First-principles data

PET-OMat-S (machine-learned potential) predicts that Hf₂V₂GeSi in P4mm, no. 99 has a bulk elastic modulus of 158 GPa. PBE predicts that a two-dimensional crystal of SnPtSe₄ has an ionisation energy of 5.4 eV.